Simulation summary

According to HSE, the CaCu$_{2}$Si(11$\bar{2}$0) surface (space group R$\bar{3}$m, rhombohedral) (8.1 Å thick) has a theoretical band gap of 0.0 eV.